First-principles data

Ni segregated at the Σ5 (210)[001] symmetric tilt grain boundary in fcc Rh, segregation site: most open Rh, boundary area per solute atom = 0.81 nm²
functional: DFT-r2SCAN
remark: this method missed its lab check
E$_{seg}$ relative to a substitutional site in bulk Rh (negative if bound): 0.21 eV